Calculated properties

[PBEsol+D3(BJ)] cuprous iodide (space group P3m1), sheet, 1-layer: ionization energy = 4.7 eV; vs experimental value: CuI (F-43m): ionisation energy = 6 eV (photoemission threshold)
[PBEsol] InGaO3 (space group R-3), (0001) surface, 4.7 Å film: ionization energy = 5.3 eV
[LDA] SiGe (space group P-3m1), (11-20) surface, 7.9 Å film, hydrogen-capped: ionization energy = 4.9 eV
[PBE0@PBE] Ge2Si3 (space group C2/m), (001) surface, 10.6 Å film, hydrogen-capped: ionization energy = 5.6 eV
[HSE06@PBE] 3R-gallium(II) selenide, sheet, 1-layer: ionization energy = 6.2 eV; vs experimental value: GaSe (phase not stated): ionisation energy = 5.4 eV
[HSE06] GeSSe (space group P3m1), sheet, number of layers: 4 (remark: doubtful: the step to a band edge, which was taken from another method's bands, may not hold here): ionization energy = 6.4 eV
[PBE] M'-yttrium tantalate, (0 1 0) surface plane, 11.1 Å thick: ionization energy = 7.5 eV
[RPBE] In2GaP3 (space group Imm2), (1 0 0) surface plane, 8.1 Å thick: ionization energy = 5.2 eV
[PBE] RbLuSe2 (space group R-3m), (11-20) surface plane, 4.2 Å thick: ionization energy = 5.0 eV
[PBE0@PBE] WMoTe4 (space group Cm), sheet, number of layers: 2 (remark: doubtful): ionization energy = 5.2 eV
[HSE06@PBE] NaLiAl2Se4 (space group C2221), (110) surface, 13.2 Å film: ionization energy = 6.1 eV
[PBE0] In3Ga2As5 (space group Imm2), (1 0 0) surface plane, 6.3 Å thick: ionization energy = 5.7 eV